Q: What does DD-PBE0 on HSE06 geometries give for F substituting for O paired with Hf substituting for Al (FO–HfAl) in alpha-Al2O3 (charge -1, spin 1/2, about C1 symmetry)?
A: The total aluminum spin population is 0.20 electrons, the total fluorine spin population is 0.07 electrons, the total hafnium spin population is 0.51 electrons and the total oxygen spin population is 0.22 electrons.

Task: estimate the PBEsol on HSE06 geometries result for Sc substituting for Al paired with a N monovacancy (ScAl–VN) in wurtzite AlN (space group P63mc) (charge -1, spin 1, about Cs symmetry).
Answer: total aluminum spin population 0.92 electrons, total nitrogen spin population 0.45 electrons and total scandium spin population 0.63 electrons

Task: estimate the HSE result for Al substituting for Zr paired with W substituting for Hf (AlZr–WHf) in Hf1 O4 Zr1 (space group Pc) (polar orthorhombic phase, Hf and Zr in alternate (001) planes, charge 0, spin 1/2, about C1 symmetry).
Answer: total aluminum spin population 0.00 electrons, total hafnium spin population 0.02 electrons, total oxygen spin population 0.21 electrons, total tungsten spin population 0.75 electrons and total zirconium spin population 0.02 electrons